DFT results

With DFT (r2SCAN), we obtain for the (001) surface of K2UO4 (I4/mmm) (6.6 Å film) an electron affinity of 1.9 eV.

With DFT (r2SCAN), we obtain for a neutral Sb vacancy (4-fold site) in RbMg4Sb3 (R-3m) (32-atom cell) a mean outward shift of the defect site's first shell of neighbours of 0.018 Å and a largest shift of a host atom of 0.381 Å.

With DFT (PBEsol), we obtain for the (001) surface of ScSe2 (C2/m) (20.9 Å film) an electron affinity of 4.6 eV.

With vdW-DF2, we obtain for a (101)-oriented surface of Y2Sc4Sn3O2 (I4/mmm) (film thickness 12.8 Å) a density of states within about 0.2 eV of the Fermi level of 0.690 states/eV per atom.

With DFT (PBEsol), we obtain for V_N^0 (site 1 of 4) in Ti4NbCN4 (R3m) (simulation box of 40 atoms) a density of states within about 0.4 eV of the Fermi level of 0.376 states/eV per atom.

With DFT-LDA, we obtain for PbCd3Se2S2 (Cm) a volume of 26 Å³/atom.

Calculations on Bi_Ge (site 3 of 4) in W5Ge4Si6 (I4mm) (with 25% bismuth) with MS0 yield a density of states within about 0.4 eV of the Fermi level of 0.392 states/eV per atom.

With optB86b-vdW, we obtain for the (100) surface of CoAlGe (P4/nmm) (9.7 Å film) (remark: doubtful: the differences between the cells may be largely numerical noise or rounding) a work function of 4.9 eV.

Calculations on Rh_Ga in hexagonal YGaO3 (P63cm) (1 in every 6 substituted) with DFT (PBEsol) yield a calculated gap between filled and empty levels of 0.252 eV.

Calculations on Mg substituting for Pd (4-fold site) in Pd2Si (P31m) (1 in 18) with DFT (r2SCAN) yield a substitution energy of 1.1 eV.

With DFT-LDA, we obtain for a two-dimensional crystal of germanium monoxide (GeO) (Pmn21) (layer number N = 1) (remark: doubtful: it includes the strain energy of another functional's geometry) a formation energy of -1.3 eV/atom.

With vdW-DF-cx, we obtain for Ge_Zn in ilmenite-type zinc metastannate (R-3) (1 in every 8 substituted) a calculated gap between filled and empty levels of 0.995 eV.